First-principles data

Calculations on Ba2Ag4InGa3 (P-4m2, tetragonal) with r2SCAN yield a resistivity times mean free path along worst axis of 33.1 ×10⁻¹⁶ Ω m².